RPBE//rev-vdW-DF2 gives the reaction acac* → CH3C(CH)O* + CH3CO* on Ru(10-15) (acac: acetylacetonate) an energy barrier for the surface reaction from the adsorbed initial state of 0.64 eV.
optB88-vdW//rev-vdW-DF2 predicts that HBr* → Br* + H* on hexagonal MoSi₂(10-11) (Si-terminated) (remark: the same calculation in rev-vdW-DF2 missed its lab check) has an energy barrier for the surface reaction from the adsorbed initial state of 0.09 eV and an apparent activation energy relative to the gas-phase reactant of -0.23 eV.
RPBE//rev-vdW-DF2 gives SiClI₂* → SiI₂* + Cl* on Ni/Si-terminated NiSi(111) an energy barrier for the surface reaction from the adsorbed initial state of 0.21 eV.
optB88-vdW//rev-vdW-DF2 gives H scission step SiH₃OC(CH₃)(CHC(CH₃)(O))* → SiH₂OC(CH₃)(CHC(CH₃)(O))* + H* on the (321) facet of Mo (remark: the same calculation in rev-vdW-DF2 missed its lab check; a lower, chelated state may have been missed; it probably has a faster way to split) an energy barrier for the surface reaction from the adsorbed initial state of 0.27 eV.
optB88-vdW//rev-vdW-DF2 predicts that the elementary step CH₃CO* + * → CH₃* + CO* on Rh(211) (remark: the same calculation in rev-vdW-DF2 missed its lab check) has an energy barrier for the surface reaction from the adsorbed initial state of 0.82 eV.
r2SCAN+rVV10//rev-vdW-DF2 gives the reaction cyclo[CCHCHCHCHCH]* → cyclo[CCCHCHCHCH]* + H* on Mo/N-terminated β-Mo2N(001) (remark: the same calculation in rev-vdW-DF2 missed its lab check) an energy barrier for the surface reaction from the adsorbed initial state of 0.45 eV.
rev-vdW-DF2 gives the elementary step CHNC(CH₃)NC* + * → CH₃CNCH* + CN* on Ir(111) (remark: this method missed its lab check) an energy barrier for the surface reaction from the adsorbed initial state of 1.69 eV.
RPBE//rev-vdW-DF2 predicts that SiIN(C(CH₃)(NCH(CH₃)₂))(CH(CH₃)₂)* → SiN(C(CH₃)(NCH(CH₃)₂))(CH(CH₃)₂)* + I* on the Ni-terminated δ-Ni₂Si(100) surface (axes b < a < c) (remark: the barrier may be too low, as DFT didn't follow the whole path) has an energy barrier for the surface reaction from the adsorbed initial state of 0.01 eV.